Calculated properties

compound, space group, case, method, remark, result
monoclinic HfO₂, P2₁/c, "defect pair of Hf-site Sr and the F interstitial, most stable configuration of each charge state", hybrid DFT (HSE06), not checked against measurements, "relaxation volume (charge state -3, electron reservoir at the VBM) 17.0 Å³; relaxation volume for q = -3, EF at the CBM 16.9 Å³; strain derivative of the defect formation energy, dE_f/dε, for biaxial tension in the (001) plane, q = -3, EF at the VBM -306 meV/%; dE_f/dε (uniaxial stress ∥ [100], tensile ε > 0, q = -3, EF = E_VBM) -161 meV/%"
α-Al₂O₃, -, "Al-site Re, most stable configuration of each charge state", DFT (r2SCAN), not checked against measurements, "relaxation volume (charge state -1, electron reservoir at the VBM) 10.2 Å³; relaxation volume for q = -1, EF at the CBM 2.3 Å³"